With RPBE, we obtain for ordered Al0.5In0.5Sb [P4/mmm, tetragonal] (remark: doubtful: it includes the strain energy of another functional's geometry) an energy of mixing from InSb and AlSb in the Fm-3m structure of 41.35 meV/atom.